{"compound": "wurtzite GaN", "space_group": "P63mc, no. 186", "system": "interstitial H atom complexed with an interstitial F atom, charge +1, spin 1/2, about C1 symmetry, nucleus: Ga with 4 N at 1.90 to 1.94 Å, 1.9 Å from the atom with the most spin", "method": "r2SCAN on HSE06 geometries", "remark": "a lower, rearranged state exists", "⁶⁹Ga quadrupole coupling constant [MHz]": 27.3, "local spin population from Voronoi analysis [electrons]": -0.004}
{"compound": "beta-Ga2O3", "space_group": "C2/m, no. 12", "system": "vacant Ga site complexed with a substitutional F impurity at the O site, charge -1, spin 1/2, on the Ga site with 4 O at a mean 1.84 Å and the O site with 3 Ga at a mean 1.91 Å, about Cs symmetry, nucleus: Ga with 4 O at 1.82 to 1.86 Å, 4.28 Å from the atom with the most spin", "method": "PBEsol on HSE06 geometries", "⁶⁹Ga quadrupole coupling constant [MHz]": 15.1, "local spin population from Voronoi analysis [electrons]": 0.000}
{"compound": "InGaZnO4", "space_group": "P2/m", "system": "Sb on Ga's site, Ga and Zn ordered in rows, charge +1, spin 1/2, about Cs symmetry, nucleus: Ga with 4 O at 1.87 to 1.91 Å, 3.28 Å from the atom with the most spin", "method": "PBEsol on HSE06 geometries", "remark": "this charge is never the stable one", "⁶⁹Ga quadrupole coupling constant [MHz]": -11.0, "local spin population from Voronoi analysis [electrons]": 0.006}